Simulation summary

Within r2SCAN+rVV10, the (101) surface of Cs2WS4 (Pnma) (ending in 2 S over Cs) is found to have a surface energy of 0.3 J/m2.